Calculations on a (110) slab of AuPt in #123 (9.9 Å thick film) with EAM (force field) yield a surface energy γ of 0.85 J/m^2.
With GGA-PBE, we obtain for B20 CoSi a cell volume per atom of 10.9 Å^3/atom.